When In2O3 (cubic, Ia-3) with a substitutional H content of 4.8×10²⁰/cm³ (1.04% of O lattice sites) (regularly spaced neutral dopants, constrained to the pristine r2SCAN cell, no SO coupling) is calculated with LAK on r2SCAN geometries (remark: not checked against measurements), the zone-folding-corrected Fermi velocity ratio v_F(doped)/v_F(undoped band) is 0.95, the spectral weight of the unfolded band at the Fermi surface is 96 %, the proportion of the band's wavefunction weight on H sites at E = E_F is 0.5 % and the host band weight on the substitution site before doping (at the Fermi surface) is 0.4 %.
We ran LAK on r2SCAN geometries on InSb (F-43m) with Cd replacing 1.56% of the In atoms (2.3×10²⁰ cm⁻³) (non-SOC calculation, ordered array of charge-neutral dopants, undoped r2SCAN+rVV10 cell parameters) (remark: not checked against measurements) and found that its zone-folding-corrected Fermi velocity ratio v_F(doped)/v_F(undoped band) is 0.98, its spectral weight of the unfolded band at the Fermi surface is 96 %, its proportion of the band's wavefunction weight on Cd sites at E = E_F is 1.0 % and its host band weight on the substitution site before doping (at the Fermi surface) is 0.3 %.
When SrTiO3 in the cubic Pm-3m structure with 6.25% of the Sr atoms replaced by Y (1.0×10²¹ cm⁻³) (regularly spaced neutral dopants, constrained to the pristine r2SCAN cell, no SO coupling) is calculated with TASK on r2SCAN geometries (remark: not checked against measurements; forms that distort the whole host were lower), the zone-folding-corrected Fermi velocity ratio v_F(doped)/v_F(undoped band) is 0.98, the spectral weight of the unfolded band at the Fermi surface is 99 %, the proportion of the band's wavefunction weight on Y sites at E = E_F is 0.2 % and the host band weight on the substitution site before doping (at the Fermi surface) is 0.1 %.
When BP (F-43m) with Te on 6.25% of the P sites (2.7×10²¹ cm⁻³) (periodic array of neutral dopants, at the undoped r2SCAN lattice, no spin-orbit coupling) is calculated with TASK on r2SCAN geometries (remark: not checked against measurements), the zone-folding-corrected Fermi velocity ratio v_F(doped)/v_F(undoped band) is 1, the spectral weight of the unfolded band at the Fermi surface is 98 %, the proportion of the band's wavefunction weight on Te sites at E = E_F is 7.9 % and the host band weight on the substitution site before doping (at the Fermi surface) is 3.9 %.
When Te-substituted InGaZnO4 (R3m, 11.1% of the Ga sublattice, 1.4×10²¹ cm⁻³) (Ga and Zn on separate crystal planes, periodically arranged neutral dopants, cell fixed to the undoped r2SCAN one, site point group m, spin-orbit interaction omitted) is calculated with LAK on r2SCAN geometries (remark: not checked against measurements; another form is close in energy, and other methods may prefer it), the CB velocity ratio (doped/undoped, corrected for zone folding, at the E_F expected for 1 e⁻ per dopant) is 0.92, the conduction-band spectral weight after unfolding, at the energy one electron per impurity atom would reach is 72 %, the relative Te weight in conduction-band states at the one-electron-per-dopant filling level is 7.6 % and the wavefunction weight of the undoped conduction band on the replaced atom, at the nominal Fermi level for one electron per impurity atom is 1.9 %.
We ran TASK on r2SCAN geometries on InP (F-43m) with As replacing 1.56% of the P atoms (3.1×10²⁰ cm⁻³) (non-SOC calculation, ordered array of charge-neutral dopants, undoped r2SCAN+rVV10 cell parameters) (remark: not checked against measurements) and found that its CB velocity ratio (doped/undoped, corrected for zone folding, at the E_F expected for 1 e⁻ per dopant) is 1, its conduction-band spectral weight after unfolding, at the energy one electron per impurity atom would reach is 100 %, its relative As weight in conduction-band states at the one-electron-per-dopant filling level is 0.6 % and its wavefunction weight of the undoped conduction band on the replaced atom, at the nominal Fermi level for one electron per impurity atom is 0.7 %.
We ran LAK on r2SCAN geometries on Si3Ge (P-4m2) with In on 3.12% of the Ge sites (3.8×10²⁰ cm⁻³) (ordered alloy, periodic array of neutral dopants, at the undoped r2SCAN lattice, no spin-orbit coupling) (remark: not checked against measurements) and found that its zone-folding-corrected Fermi velocity ratio v_F(doped)/v_F(undoped band) is 0.90, its spectral weight of the unfolded band at the Fermi surface is 72 %, its proportion of the band's wavefunction weight on In sites at E = E_F is 8.5 % and its host band weight on the substitution site before doping (at the Fermi surface) is 1.1 %.
When Be-substituted GaAlAs2 (P-4m2, 12.5% of the Al sublattice, dopant concentration 1.4×10²¹ cm⁻³) (neutral dopants arranged periodically in an ordered alloy, fixed undoped r2SCAN cell, without spin-orbit interaction) is calculated with LAK on r2SCAN geometries (remark: not checked against measurements), the zone-folding-corrected Fermi velocity ratio v_F(doped)/v_F(undoped band) is 1.01, the spectral weight of the unfolded band at the Fermi surface is 95 %, the proportion of the band's wavefunction weight on Be sites at E = E_F is 2.0 % and the host band weight on the substitution site before doping (at the Fermi surface) is 1.1 %.
We ran r²SCAN on heavily sulfur-doped InN (P63mc, 6.25% of the nitrogen replaced, 2.0×10²¹ dopant atoms/cm³) (regularly spaced neutral dopants, constrained to the pristine r2SCAN cell, no SO coupling) (remark: not checked against measurements) and found that its zone-folding-corrected Fermi velocity ratio v_F(doped)/v_F(undoped band) is 1, its spectral weight of the unfolded band at the Fermi surface is 93 %, its proportion of the band's wavefunction weight on S sites at E = E_F is 1.7 % and its host band weight on the substitution site before doping (at the Fermi surface) is 3.7 %.
We ran TASK on r2SCAN geometries on InP (F-43m) with Ga replacing 3.12% of the In atoms (6.1×10²⁰ cm⁻³) (non-SOC calculation, ordered array of charge-neutral dopants, undoped r2SCAN+rVV10 cell parameters) (remark: not checked against measurements) and found that its CB velocity ratio (doped/undoped, corrected for zone folding, at the E_F expected for 1 e⁻ per dopant) is 0.99, its conduction-band spectral weight after unfolding, at the energy one electron per impurity atom would reach is 99 %, its relative Ga weight in conduction-band states at the one-electron-per-dopant filling level is 1.8 % and its wavefunction weight of the undoped conduction band on the replaced atom, at the nominal Fermi level for one electron per impurity atom is 1.7 %.
When Cu-substituted ZnTe (F-43m, Zn-site dopant fraction 6.25%, dopant concentration 1.1×10²¹ cm⁻³) (non-SOC calculation, ordered array of charge-neutral dopants, undoped r2SCAN+rVV10 cell parameters) is calculated with TASK on r2SCAN geometries (remark: not checked against measurements; the mass is rough, as the band is strongly mixed), the zone-folding-corrected Fermi velocity ratio v_F(doped)/v_F(undoped band) is 0.91.
When InSb (F-43m) with S replacing 3.12% of the Sb atoms (4.5×10²⁰ cm⁻³) (non-SOC calculation, ordered array of charge-neutral dopants, undoped r2SCAN+rVV10 cell parameters) is calculated with LAK on r2SCAN geometries (remark: not checked against measurements), the zone-folding-corrected Fermi velocity ratio v_F(doped)/v_F(undoped band) is 0.98, the spectral weight of the unfolded band at the Fermi surface is 90 %, the proportion of the band's wavefunction weight on S sites at E = E_F is 3.7 % and the host band weight on the substitution site before doping (at the Fermi surface) is 1.5 %.
When heavily molybdenum-doped ZnO (P63mc, 6.25% of the zinc replaced, 2.6×10²¹ dopant atoms/cm³) (q = 0 dopants in a periodic supercell, undoped-host r2SCAN lattice parameters, site symmetry C_s, scalar-relativistic) is calculated with r²SCAN (remark: not checked against measurements; another form is close in energy, and other methods may prefer it), the zone-folding-corrected Fermi velocity ratio v_F(doped)/v_F(undoped band) is 0.83, the spectral weight of the unfolded band at the Fermi surface is 80 %, the proportion of the band's wavefunction weight on Mo sites at E = E_F is 14 % and the host band weight on the substitution site before doping (at the Fermi surface) is 2.6 %.
We ran TASK on r2SCAN geometries on β-Ga2O3 (C2/m) with 8.33% As occupancy of the Ga sublattice (N_As = 3.2×10²¹ cm⁻³) (neutral dopants periodically arranged on C_s sites with 6-fold oxygen coordination, undoped lattice constants from r2SCAN, SOC omitted) (remark: not checked against measurements) and found that its CB velocity ratio (doped/undoped, corrected for zone folding, at the E_F expected for 1 e⁻ per dopant) is 0.92, its conduction-band spectral weight after unfolding, at the energy one electron per impurity atom would reach is 78 %, its relative As weight in conduction-band states at the one-electron-per-dopant filling level is 5.6 % and its wavefunction weight of the undoped conduction band on the replaced atom, at the nominal Fermi level for one electron per impurity atom is 4.1 %.
When heavily Zn-doped InAlP2 (P-4m2) with 6.25% substitution on the In sublattice (6.8×10²⁰ cm⁻³) (neutral dopants arranged periodically in an ordered alloy, fixed undoped r2SCAN cell, without spin-orbit interaction) is calculated with TASK on r2SCAN geometries (remark: not checked against measurements), the zone-folding-corrected Fermi velocity ratio v_F(doped)/v_F(undoped band) is 0.98, the spectral weight of the unfolded band at the Fermi surface is 95 %, the proportion of the band's wavefunction weight on Zn sites at E = E_F is 3.0 % and the host band weight on the substitution site before doping (at the Fermi surface) is 1.0 %.
When MgZnO2 (Pmc21) with Cl on 3.12% of the O sites (1.3×10²¹ cm⁻³) (ordered alloy, periodic array of neutral dopants, site beside 2 Mg and 2 Zn, at the undoped r2SCAN lattice, site symmetry m, no spin-orbit coupling) is calculated with r²SCAN (remark: not checked against measurements; another form is close in energy, and other methods may prefer it), the zone-folding-corrected Fermi velocity ratio v_F(doped)/v_F(undoped band) is 0.99, the spectral weight of the unfolded band at the Fermi surface is 98 %, the proportion of the band's wavefunction weight on Cl sites at E = E_F is 1.7 % and the host band weight on the substitution site before doping (at the Fermi surface) is 2.1 %.
We ran TASK on r2SCAN geometries on ZnSe (F-43m) with Cl replacing 3.12% of the Se atoms (6.9×10²⁰ cm⁻³) (regularly spaced neutral dopants, constrained to the pristine r2SCAN cell, no SO coupling) (remark: not checked against measurements) and found that its zone-folding-corrected Fermi velocity ratio v_F(doped)/v_F(undoped band) is 0.98, its spectral weight of the unfolded band at the Fermi surface is 93 %, its proportion of the band's wavefunction weight on Cl sites at E = E_F is 2.6 % and its host band weight on the substitution site before doping (at the Fermi surface) is 1.7 %.
We ran r²SCAN on GaAs (F-43m) with Sb on 6.25% of the As sites (1.4×10²¹ cm⁻³) (periodic array of neutral dopants, at the undoped r2SCAN lattice, no spin-orbit coupling) (remark: not checked against measurements) and found that its CB velocity ratio (doped/undoped, corrected for zone folding, at the E_F expected for 1 e⁻ per dopant) is 1.01, its conduction-band spectral weight after unfolding, at the energy one electron per impurity atom would reach is 97 %, its relative Sb weight in conduction-band states at the one-electron-per-dopant filling level is 2.7 % and its wavefunction weight of the undoped conduction band on the replaced atom, at the nominal Fermi level for one electron per impurity atom is 2.4 %.
We ran r²SCAN on InP (F-43m) with Tl on 6.25% of the In sites (1.2×10²¹ cm⁻³) (periodic array of neutral dopants, at the undoped r2SCAN+rVV10 lattice, no spin-orbit coupling) (remark: not checked against measurements) and found that its CB velocity ratio (doped/undoped, corrected for zone folding, at the E_F expected for 1 e⁻ per dopant) is 1, its conduction-band spectral weight after unfolding, at the energy one electron per impurity atom would reach is 73 %, its relative Tl weight in conduction-band states at the one-electron-per-dopant filling level is 15 % and its wavefunction weight of the undoped conduction band on the replaced atom, at the nominal Fermi level for one electron per impurity atom is 3.7 %.
When Si-doped 2H-MoSe2 (P63/mmc) with 2.08% of Se sites substituted (6.7×10²⁰ cm⁻³) (bulk layered compound, periodic impurities in the neutral charge state, lattice vectors from r2SCAN+rVV10 before doping, SOC off) is calculated with r2SCAN on r2SCAN+rVV10 geometries (remark: not checked against measurements), the normalized valence-band group velocity (to the undoped band), corrected for dopant-superlattice folding, at the one-hole-per-dopant level is 0.81, the spectral weight retained by the unfolded valence band at the level one hole per dopant would reach is 79 %, the valence-band weight on Si at the depth one hole per dopant would empty the band to is 1.0 % and the valence-band projection onto the replaced host atom prior to doping, at the Fermi level of one hole per dopant is 0.5 %.
We ran LAK on r2SCAN geometries on ZnSe (F-43m) with Li replacing 3.12% of the Zn atoms (6.9×10²⁰ cm⁻³) (regularly spaced neutral dopants, constrained to the pristine r2SCAN cell, no SO coupling) (remark: not checked against measurements) and found that its zone-folding-corrected Fermi velocity ratio v_F(doped)/v_F(undoped band) is 0.97, its spectral weight of the unfolded band at the Fermi surface is 97 %, its proportion of the band's wavefunction weight on Li sites at E = E_F is 0.5 % and its host band weight on the substitution site before doping (at the Fermi surface) is 0.7 %.
We ran HSE06 on r2SCAN geometries on S-substituted BP (F-43m, P-site dopant fraction 6.25%, dopant concentration 2.7×10²¹ cm⁻³) (regularly spaced neutral dopants, constrained to the pristine r2SCAN cell, no SO coupling) (remark: not checked against measurements) and found that its zone-folding-corrected Fermi velocity ratio v_F(doped)/v_F(undoped band) is 0.99, its spectral weight of the unfolded band at the Fermi surface is 92 %, its proportion of the band's wavefunction weight on S sites at E = E_F is 7.0 % and its host band weight on the substitution site before doping (at the Fermi surface) is 3.9 %.
We ran HSE06 on r2SCAN geometries on heavily titanium-doped ZnO (P63mc, 6.25% of the zinc replaced, 2.6×10²¹ dopant atoms/cm³) (q = 0 dopants in a periodic supercell, undoped-host r2SCAN lattice parameters, site symmetry C_s, scalar-relativistic) (remark: not checked against measurements; another form is close in energy, and other methods may prefer it) and found that its zone-folding-corrected Fermi velocity ratio v_F(doped)/v_F(undoped band) is 1.01, its spectral weight of the unfolded band at the Fermi surface is 94 %, its proportion of the band's wavefunction weight on Ti sites at E = E_F is 3.5 % and its host band weight on the substitution site before doping (at the Fermi surface) is 2.7 %.
When GaP (F-43m) with C replacing 1.56% of the P atoms (3.9×10²⁰ cm⁻³) (regularly spaced neutral dopants, constrained to the pristine r2SCAN cell, no SO coupling) is calculated with TASK on r2SCAN geometries (remark: not checked against measurements), the zone-folding-corrected Fermi velocity ratio v_F(doped)/v_F(undoped band) is 0.98, the spectral weight of the unfolded band at the Fermi surface is 99 %, the proportion of the band's wavefunction weight on C sites at E = E_F is 1.4 % and the host band weight on the substitution site before doping (at the Fermi surface) is 1.2 %.
We ran LAK on r2SCAN+rVV10 geometries on As_Se-substituted γ-InSe (R3m) at an As fraction of 6.25% on the Se site, 1.1×10²¹ cm⁻³ (3D bulk layered phase, charge-neutral ordered dopants, site bonded to 3 In, lower half of its layer along z, undoped r2SCAN+rVV10 cell, 3m dopant site, no spin-orbit) (remark: not checked against measurements; another form is close in energy, and other methods may prefer it; the mass is rough, as the band is strongly mixed) and found that its zone-folding-corrected Fermi velocity ratio v_F(doped)/v_F(undoped band) is 0.95.
We ran TASK on r2SCAN geometries on InP (F-43m) with F on 3.12% of the P sites (6.1×10²⁰ cm⁻³) (periodic array of neutral dopants, at the undoped r2SCAN+rVV10 lattice, site symmetry mm2, no spin-orbit coupling) (remark: not checked against measurements; another form is close in energy, and other methods may prefer it) and found that its CB velocity ratio (doped/undoped, corrected for zone folding, at the E_F expected for 1 e⁻ per dopant) is 1.01, its conduction-band spectral weight after unfolding, at the energy one electron per impurity atom would reach is 84 %, its relative F weight in conduction-band states at the one-electron-per-dopant filling level is 0.5 % and its wavefunction weight of the undoped conduction band on the replaced atom, at the nominal Fermi level for one electron per impurity atom is 1.4 %.
When ZnTe (F-43m) with In on 1.56% of the Zn sites (2.8×10²⁰ cm⁻³) (periodic array of neutral dopants, at the undoped r2SCAN+rVV10 lattice, no spin-orbit coupling) is calculated with TASK on r2SCAN geometries (remark: not checked against measurements), the CB velocity ratio (doped/undoped, corrected for zone folding, at the E_F expected for 1 e⁻ per dopant) is 0.99, the conduction-band spectral weight after unfolding, at the energy one electron per impurity atom would reach is 92 %, the relative In weight in conduction-band states at the one-electron-per-dopant filling level is 0.3 % and the wavefunction weight of the undoped conduction band on the replaced atom, at the nominal Fermi level for one electron per impurity atom is 0.8 %.
When cubic BN (F-43m) with Se on 3.12% of the N sites (2.7×10²¹ cm⁻³) (periodic array of neutral dopants, at the undoped r2SCAN lattice, no spin-orbit coupling) is calculated with HSE06 on r2SCAN geometries (remark: not checked against measurements), the zone-folding-corrected Fermi velocity ratio v_F(doped)/v_F(undoped band) is 1.02, the spectral weight of the unfolded band at the Fermi surface is 84 %, the proportion of the band's wavefunction weight on Se sites at E = E_F is 6.3 % and the host band weight on the substitution site before doping (at the Fermi surface) is 1.3 %.
We ran TASK on r2SCAN geometries on AlP (F-43m) with C replacing 3.12% of the Al atoms (7.6×10²⁰ cm⁻³) (regularly spaced neutral dopants, constrained to the pristine r2SCAN cell, no SO coupling) (remark: not checked against measurements) and found that its CB velocity ratio (doped/undoped, corrected for zone folding, at the E_F expected for 1 e⁻ per dopant) is 0.80, its conduction-band spectral weight after unfolding, at the energy one electron per impurity atom would reach is 66 %, its relative C weight in conduction-band states at the one-electron-per-dopant filling level is 10 % and its wavefunction weight of the undoped conduction band on the replaced atom, at the nominal Fermi level for one electron per impurity atom is 1.5 %.
When MgZnO2 (Pmc21) with Cl on 1.56% of the O sites (6.6×10²⁰ cm⁻³) (ordered alloy, periodic array of neutral dopants, site beside 2 Mg and 2 Zn, at the undoped r2SCAN lattice, site symmetry m, no spin-orbit coupling) is calculated with r²SCAN (remark: not checked against measurements; another form is close in energy, and other methods may prefer it), the zone-folding-corrected Fermi velocity ratio v_F(doped)/v_F(undoped band) is 0.99, the spectral weight of the unfolded band at the Fermi surface is 98 %, the proportion of the band's wavefunction weight on Cl sites at E = E_F is 0.8 % and the host band weight on the substitution site before doping (at the Fermi surface) is 1.0 %.
When β-Ga2O3 (space group C2/m) doped with 6.3×10²⁰ cm⁻³ Ti substituting for 1.67% of the Ga (ordered neutral dopants, site CN = 6 (O neighbors), undoped-host lattice (r2SCAN), w/o SOC) is calculated with TASK on r2SCAN geometries (remark: not checked against measurements), the CB velocity ratio (doped/undoped, corrected for zone folding, at the E_F expected for 1 e⁻ per dopant) is 0.97, the conduction-band spectral weight after unfolding, at the energy one electron per impurity atom would reach is 96 %, the relative Ti weight in conduction-band states at the one-electron-per-dopant filling level is 1.7 % and the wavefunction weight of the undoped conduction band on the replaced atom, at the nominal Fermi level for one electron per impurity atom is 0.9 %.
We ran LAK on r2SCAN geometries on 3C-SiC (F-43m) with Be on 1.56% of the Si sites (7.6×10²⁰ cm⁻³) (periodic array of neutral dopants, at the undoped r2SCAN lattice, site symmetry 3m, no spin-orbit coupling) (remark: not checked against measurements; another form is close in energy, and other methods may prefer it; the mass is rough, as the band is strongly mixed) and found that its zone-folding-corrected Fermi velocity ratio v_F(doped)/v_F(undoped band) is 0.85.